r2SCAN+U run on K₃NiNp₂O₉ (P3m1, #156) finished: mean Bader charge (K) = 0.85 e, mean Bader charge (Ni) = 1.40 e, mean Bader charge (Np) = 2.85 e, mean Bader charge (O) = -1.07 e
r²SCAN run on AlCuHfNi (F4̄3m, #216) finished: states at Fermi level with spin-orbit coupling = 0.40 per eV per atom, cohesive energy with spin-orbit coupling = 5.03 eV/atom
r2SCAN shifted to the HSE06 gap run on Ac₂CsF₇ (Cmmm, #65) finished: onset of direct absorption at 1 per μm = 7.81 eV, calculated onset above band gap = 0.17 eV, onset of direct absorption at 10 per μm = 9.80 eV, direct absorption at 589 nm = 0.00 per μm, efficiency of an ideal solar cell 0.5 μm thick by direct absorption = 0.0 %
r²SCAN run on CaMg₄Pd (Pmma, #51) finished: unscreened plasma energy of free electrons = 5.18 eV, least unscreened plasma energy over polarisations = 4.54 eV, lowest plasmon = 9.54 eV, plasmonic quality −ε1/ε2 at 633 nm = 0.99, sunlight absorbed by an opaque piece = 22 %, daylight through a 10 nm film = 32 %
r²SCAN run on Cu₃RuZn₄ (P4/mmm, #123) finished: resistivity times mean free path along worst axis = 13.6 ×10⁻¹⁶ Ω m²
r2SCAN+rVV10 run on As₂CsLi₄Rb (Pmm2, #25) finished: electron mass (along b) = 0.23 m_e, electron mass (along c) = 0.25 m_e, electron mass (along a) = 0.39 m_e
r²SCAN run on TaTi (P4/nmm, #129) finished: mean Bader charge (Ti) = 0.67 e, mean Bader charge (Ta) = -0.67 e
r2SCAN+rVV10 run on BaCoPuSe3 (Cmcm) finished: magnetisation = 0.22 T, spin polarisation at Fermi level = 100 %